We ran rev-vdW-DF2 on the formation of SiHI2* and H* from SiH2I2* on the Co/Si-terminated CoSi(100) slab with PF3 preadsorbed at a surface density of 4.3 nm⁻² (supercell area of 1.17 nm²) (remark: this method missed its lab check on clean surfaces' barriers; it binds differently on the clean surface; the clean surface's value is doubtful) and found that its change in transition-state energy from the clean surface, with both energies relative to the gas is 1.32 eV.

We ran optB88-vdW//rev-vdW-DF2 on the reaction NiCp(NO)* → Ni(Cp)* + NO* on Ni/Si-terminated NiSi(111) precovered with 7.8 Ni per nm² (1.16 nm² cell) (remark: the same calculation in rev-vdW-DF2 missed its lab check on clean surfaces' barriers; it binds differently on the clean surface) and found that its change in transition-state energy from the clean surface, with both energies relative to the gas is -0.22 eV.

We ran RPBE//rev-vdW-DF2 on the reaction Ir(MeCp)(cod)* → Ir(cyclo[CCH2CH2CHCHCH2CH2CH])(MeCp)* + H* on Ir(211) precovered with 1.1 (MeCp) per nm² (1.82 nm² cell, cod: 1,5-cyclooctadiene) (remark: it binds differently on the clean surface) and found that its change in transition-state energy from the clean surface, with both energies relative to the gas is 0.97 eV.

When the reaction AlH3(N(CH3)3)* → AlH3* + N(CH3)3* on Al/Ni-terminated NiAl(110) precovered with 0.6 iPr-amd per nm² (1.64 nm² cell, iPr-amd: N,N'-diisopropylacetamidinate) is calculated with r²SCAN+rVV10//rev-vdW-DF2 (remark: the same calculation in rev-vdW-DF2 missed its lab check on clean surfaces' barriers; only an estimate, as no saddle converged; the clean surface's cell may differ in width; the clean surface's value is doubtful), the change in transition-state energy from the clean surface, with both energies relative to the gas is -0.03 eV.

When the reaction chd* → cyclo[CH2CHCHCHCHCH]* + H* on Ru(0001) precovered with 2.9 tmm per nm² (1.02 nm² cell, chd: 1,3-cyclohexadiene, tmm: trimethylenemethane) is calculated with RPBE//rev-vdW-DF2 (remark: it binds differently on the clean surface), the change in transition-state energy from the clean surface, with both energies relative to the gas is 4.17 eV.

We ran RPBE//rev-vdW-DF2 on SiHCl3* scission to SiHCl2* + Cl* on Si-terminated NbSi2 (10-12) precovered by 9.1 Cl nm⁻² (supercell area of 1.53 nm²) (remark: the layer has a lower arrangement that the search missed; the surface itself rearranges; counts from the reactant's rearranged layer; the top may be too high, as its layer is in a higher form than the reactant's; the search may have missed a lower arrangement of the layer; may include a further rebuilding of the surface; the clean surface's value is doubtful; it binds differently on the clean surface) and found that its change in transition-state energy from the clean surface, with both energies relative to the gas is 3.12 eV.

We ran r²SCAN+rVV10//rev-vdW-DF2 on the bond-breaking step CH3CH(CH3)OH* → CH3CH(CH3)O* + hydrogen adatom on molybdenum (110) with a preadsorbed CO density of 10.7 nm⁻² (supercell area of 1.12 nm²) (remark: the same calculation in rev-vdW-DF2 missed its lab check on clean surfaces' barriers; it binds differently on the clean surface) and found that its change in transition-state energy from the clean surface, with both energies relative to the gas is 1.29 eV.

We ran rev-vdW-DF2 on the surface reaction Si2Cl6(ads) → 2 SiCl3(ads) on Si-terminated C54-TiSi2(111) with 1.7 C6H6 per nm² coadsorbed (supercell area of 1.82 nm²) (remark: this method missed its lab check on clean surfaces' barriers; only an estimate, as no saddle converged; the clean surface's cell may differ in width; the clean surface's value is doubtful) and found that its change in transition-state energy from the clean surface, with both energies relative to the gas is -0.52 eV.

When the reaction Sc(Me-amd)3* → Sc(CH3NC(CH3)NCH2)(Me-amd)2* + H* on Al/Sc-terminated Al3Sc(111) precovered with 6.9 H per nm² (2.03 nm² cell, Me-amd: N,N'-dimethylacetamidinate) is calculated with r²SCAN+rVV10//rev-vdW-DF2 (remark: the same calculation in rev-vdW-DF2 missed its lab check on clean surfaces' barriers; the layer rearranges into a higher form than its reference, and a lower one may exist; the search may have missed a lower arrangement of the layer; it binds differently on the clean surface), the change in transition-state energy from the clean surface, with both energies relative to the gas is 0.98 eV.

We ran RPBE//rev-vdW-DF2 on the reaction Rh(CH2CHCH2)(CO)2* → Rh(CH2CCH2)(CO)2* + H* on Si-terminated MnP-type RhSi(011) (axes b < a < c) precovered with 7.6 I per nm² (1.58 nm² cell) (remark: it binds differently on the clean surface) and found that its change in transition-state energy from the clean surface, with both energies relative to the gas is 2.91 eV.

When the reaction Cu(hfac)2* → Cu(hfac)* + hfac* on Al-terminated θ-CuAl2(001) precovered with 21.9 Cu per nm² (1.83 nm² cell, hfac: hexafluoroacetylacetonate) is calculated with optB88-vdW//rev-vdW-DF2 (remark: the same calculation in rev-vdW-DF2 missed its lab check on clean surfaces' barriers; the surface itself rearranges; counts from the reactant's rearranged layer; the layer is metastable; only an estimate, as no saddle converged; it binds differently on the clean surface), the change in transition-state energy from the clean surface, with both energies relative to the gas is 3.34 eV.

We ran r²SCAN+rVV10//rev-vdW-DF2 on the reaction TiCpCl3* → TiCpCl2* + Cl* on Al-terminated γ-TiAl(110) precovered with 5.8 C2H5 per nm² (supercell area of 1.37 nm²) (remark: the same calculation in rev-vdW-DF2 missed its lab check on clean surfaces' barriers; the surface itself rearranges; the energy of spin polarization is rev-vdW-DF2's; the layer rearranges into a higher form than its reference, and a lower one may exist; may include a further rebuilding of the surface; a lower path, on which other bonds change too, may exist; the slab's lower magnetic state isn't used; it binds differently on the clean surface; the clean surface's value is doubtful) and found that its change in transition-state energy from the clean surface, with both energies relative to the gas is 1.97 eV.

When the reaction SiH3CH3* → CH3* + SiH3* on Si-terminated TaSi2(10-12) whose surface already holds 7.9 CH3O per nm² (supercell area of 1.53 nm²) is calculated with rev-vdW-DF2 (remark: this method missed its lab check on clean surfaces' barriers; the layer has a lower arrangement that the search missed; the barrier may be too high, as the path starts above the reactants' lowest state; the surface itself rearranges; counts from the reactant's rearranged layer; the top may be too high, as its layer is in a higher form than the reactant's; the search may have missed a lower arrangement of the layer; may include a further rebuilding of the surface; the clean surface's value is doubtful; it binds differently on the clean surface), the change in transition-state energy from the clean surface, with both energies relative to the gas is 3.02 eV.

We ran optB88-vdW//rev-vdW-DF2 on the reaction SiH2Cl2* → SiH2Cl* + Cl* on Si-terminated CoSi2(111) precovered with 1.8 PF3 per nm² (supercell area of 1.12 nm²) (remark: the same calculation in rev-vdW-DF2 missed its lab check on clean surfaces' barriers; it binds differently on the clean surface) and found that its change in transition-state energy from the clean surface, with both energies relative to the gas is -0.17 eV.

When the reaction Ru(Me-amd)2(CO)2* → Ru(Me-amd)(CO)2* + Me-amd* on Al-terminated RuAl(100) precovered with 1.9 Me-amd per nm² (1.61 nm² cell, Me-amd: N,N'-dimethylacetamidinate) is calculated with r²SCAN+rVV10//rev-vdW-DF2 (remark: the same calculation in rev-vdW-DF2 missed its lab check on clean surfaces' barriers; the clean surface was searched harder than the layer; DFT didn't follow the whole path; the clean surface's value is doubtful), the change in transition-state energy from the clean surface, with both energies relative to the gas is -0.08 eV.

When the reaction SiH3Cl* → SiH3* + Cl* on Si-terminated NiSi2(111) precovered with 1.7 PF3 per nm² (supercell area of 1.15 nm²) is calculated with RPBE//rev-vdW-DF2 (remark: only an estimate, as no saddle converged), the change in transition-state energy from the clean surface, with both energies relative to the gas is -0.07 eV.

We ran r²SCAN+rVV10//rev-vdW-DF2 on the reaction Mo((CH3)3CN)2(N(CH3)2)2* → Mo((CH3)3CN)2(N(CH3)2)* + N(CH3)2* on Si-terminated tetragonal MoSi2(112) precovered with 4.8 CH3 per nm² (supercell area of 1.65 nm²) (remark: the same calculation in rev-vdW-DF2 missed its lab check on clean surfaces' barriers; the surface itself rearranges; the layer rearranges into a higher form than its reference, and a lower one may exist; the clean surface was searched harder than the layer; it binds differently on the clean surface) and found that its change in transition-state energy from the clean surface, with both energies relative to the gas is 3.91 eV.

We ran r²SCAN+rVV10//rev-vdW-DF2 on the decomposition of NH3* to NH2* + H* over Rh(211) in the presence of coadsorbed cyclopentadienyl (Cp) at 1.7 nm⁻² (supercell area of 1.78 nm²) (remark: the same calculation in rev-vdW-DF2 missed its lab check on clean surfaces' barriers; the search may have missed a lower arrangement of the layer; the slab's lower magnetic state isn't used; the clean surface's cell may differ in width) and found that its change in transition-state energy from the clean surface, with both energies relative to the gas is 0.16 eV.

When SiH2I2* → SiH2I* + I* on δ-Ni2Si(100) (axes b < a < c), Ni termination, 22.9 Ni per nm² precoverage (supercell area of 1.05 nm²) is calculated with optB88-vdW//rev-vdW-DF2 (remark: the same calculation in rev-vdW-DF2 missed its lab check on clean surfaces' barriers; the saddle is mainly another motion than the bond's breaking; it binds differently on the clean surface; further bonds break past the saddle), the change in transition-state energy from the clean surface, with both energies relative to the gas is 0.72 eV.

We ran RPBE//rev-vdW-DF2 on the reaction H2* → 2 H* on Al/Ir-terminated IrAl(110) precovered with 3.9 Al per nm² (supercell area of 1.02 nm²) (remark: the clean surface's value is doubtful; it binds differently on the clean surface) and found that its change in transition-state energy from the clean surface, with both energies relative to the gas is 1.10 eV.

We ran rev-vdW-DF2 on SiH3N(CH3)2* → SiH2N(CH3)2* + H* on Br-precovered, Si-terminated tetragonal WSi2(112) (6.4 Br/nm²) (supercell area of 1.24 nm²) (remark: this method missed its lab check on clean surfaces' barriers; the layer has a lower arrangement that the search missed; the surface itself rearranges; the layer rearranges into a higher form than its reference, and a lower one may exist; DFT didn't follow the whole path; it binds differently on the clean surface) and found that its change in transition-state energy from the clean surface, with both energies relative to the gas is 1.54 eV.

When the reaction MoI4* → MoI3* + I* on Si-terminated Mo3Si(110) precovered with 3.7 N(CH3)2 per nm² (supercell area of 1.35 nm²) is calculated with r²SCAN+rVV10//rev-vdW-DF2 (remark: the same calculation in rev-vdW-DF2 missed its lab check on clean surfaces' barriers; the barrier may be too high, as the path starts above the reactants' lowest state; the layer rearranges into a higher form than its reference, and a lower one may exist; the search may have missed a lower arrangement of the layer), the change in transition-state energy from the clean surface, with both energies relative to the gas is 2.96 eV.